copper tantalum fluoride Cu2TaF8 [P-3m1]; HSE06; computed band gap in one spin channel: 3.90 eV
Br4IInSn [C2/m]; r²SCAN+rVV10; Vzz at the In nucleus: -5.06 ×10²¹ V/m²; (Vxx − Vyy)/Vzz at the In site: 0.81; abs(CQ) for In: 94.5 MHz; frequency of the uppermost In NQR line: 14.9 MHz; Vzz at the Sn nucleus: -9.66 ×10²¹ V/m²; (Vxx − Vyy)/Vzz at the Sn site: 0.90
copper manganese oxide Cu2Mn2O7 [Fdd2]; r²SCAN+U; electron density-of-states effective mass: 2.7 m_e; effective density of states in the conduction band at room temperature: 1.1e+20 cm⁻³; energy separation to the next conduction band of the same spin: 0.07 eV; ΔE from CBM to opposite-spin CBM: 1.48 eV; mh: 4.7 m_e; hole density-of-states effective mass: 6.5 m_e
Hg (quicksilver) [P6/mmm]; r²SCAN; mean net atomic charge of Hg from Bader analysis: 0.00 e
zirconium tin antimonide Zr3Sn4Sb2 [C2]; r²SCAN; imaginary part of the interband dielectric function at 3 eV: 18; imaginary part of the interband dielectric function at 5 eV: 14
Li4EuN2 [I41/amd]; r²SCAN+U; site-averaged Eu spin moment (incl. induced contributions): 7 μ_B
cesium thallium cadmium bromide CsTlCdBr4 [P2_1/m]; r²SCAN+rVV10; mh* at 14° from [101]: 0.92 m_e; mh* at 14° from [10−1]: 1.6 m_e; hole effective mass along b: 3.2 m_e
lanthanum manganese iridium arsenide La2MnIr3As4 [P-4m2]; r²SCAN; mean net atomic charge of La from Bader analysis: 1.60 e; mean net atomic charge of Mn from Bader analysis: 0.75 e; mean net atomic charge of Ir from Bader analysis: -0.87 e; mean net atomic charge of As from Bader analysis: -0.34 e
Ca-La-Ni compound CaLa3Ni8 [R3m]; r²SCAN; bulk modulus B0: 108 GPa
B6CoO12Ra2 [R-3]; r²SCAN+U; Co 3d orbital occupancy per atom: 7.2; occupied Co 3d band center relative to the valence band maximum: -2.17 eV; B 2p orbital occupancy per atom: 1.1; occupied B 2p band center relative to the valence band maximum: -5.94 eV; O 2p orbital occupancy per atom: 5.0; occupied O 2p band center relative to the valence band maximum: -3.90 eV
Y5MgSe6 [C2/m]; r²SCAN; nearest-neighbour Mg–Se distance: 2.73 Å; nearest-neighbour Y–Se distance: 2.85 Å
mercury technetium oxide HgTc2O8 [P-3m1]; r²SCAN+rVV10; nearest-neighbour Tc–O distance: 1.69 Å; nearest-neighbour Hg–O distance: 2.30 Å
Br3IPbSn [Cmcm]; r²SCAN+rVV10; in-plane electron effective mass: 0.27 m_e; electron density-of-states effective mass: 2.1 m_e; effective density of states in the conduction band at room temperature: 7.6e+19 cm⁻³; energy difference between the first and second conduction bands: 0.95 eV; mh: 2.0 m_e; mh* (∥ layers): 2.1 m_e
ordered NiI0.5Br1.5 [P-3m1]; r²SCAN+U+rVV10; in-plane (ab) electron effective mass: 3.2 m_e
C6H8CdN10O4 [C2/c]; r²SCAN+rVV10; mn* at 16° to the bc-plane normal: 15 m_e; electron effective mass along the b axis: 31 m_e; effective mass of electrons at an angle of 16° to the crystallographic c axis: 47 m_e
lanthanum nickel germanide La3NiGe3 [C2/m]; r²SCAN; magnetization: 0.073 T; P(EF): 6 %